DFT results

When the reaction Al(acac)(CH3)2* → Al(CH3)2* + acac* on Al/Cu-terminated θ-CuAl2(101) (acac: acetylacetonate) is calculated with harmonic transition-state theory on RPBE//rev-vdW-DF2 (remark: the barrier may be far too high, as the path may not begin at the reactant's lowest pose; DFT didn't follow the whole path; the reactant is unbound in this method, so this means little), the log10(k_1/s⁻¹), forward step, T = 200 °C is 8.8, the log10(k_1/s⁻¹), forward step, T = 300 °C is 9.8 and the log10(k_1/s⁻¹), forward step, T = 400 °C is 10.4.
We ran r2SCAN with semicore states on a Zn atom (bonded to 4 O at 1.91 to 2.37 Å) in amorphous ternary oxide containing gallium and zinc in a mole ratio of 1 to 2 (pristine structure from quench run 3) (remark: such values missed their lab check; a learned potential made the glass) and found that its zinc-67 quadrupolar coupling C_Q is 41.4 MHz.